DFT results

At the r²SCAN0 level, Mn5Si3O12 garnet (remark: in the listed cell's axes, as a mean over any domains of the calculated C2/c structure) shows an elastic modulus C11 of 254 GPa, an elastic modulus C12 of 121 GPa, an elastic modulus C13 of 121 GPa, an elastic modulus C33 of 254 GPa, an elastic modulus C44 of 63.5 GPa and an elastic modulus C66 of 63.5 GPa. According to r2SCAN, FeGe(OH)6 (space group No. 1) (remark: in the model cell's axes, which needn't be the real crystal's) has an elastic modulus C11 of 168 GPa, an elastic modulus C12 of 44.5 GPa, an elastic modulus C13 of 45.0 GPa, an elastic modulus C33 of 177 GPa, an elastic modulus C44 of 39.6 GPa and an elastic modulus C66 of 42.0 GPa. According to PBE+U, ilmenite iron titanium trioxide (space group No. 148) (remark: in the listed cell's axes, as a mean over any domains of the calculated P-1 structure) has an elastic modulus C11 of 280 GPa, an elastic modulus C12 of 147 GPa, an elastic modulus C13 of 102 GPa, an elastic modulus C33 of 227 GPa, an elastic modulus C44 of 42.4 GPa and an elastic modulus C66 of 66.4 GPa. According to rev-vdW-DF2, Mg7Si4O14(OH)2 (space group No. 5) (remark: in the model cell's axes, which needn't be the real crystal's) has an elastic modulus C11 of 250 GPa, an elastic modulus C12 of 63.4 GPa, an elastic modulus C13 of 84.2 GPa, an elastic modulus C33 of 272 GPa, an elastic modulus C44 of 86.5 GPa and an elastic modulus C66 of 81.6 GPa.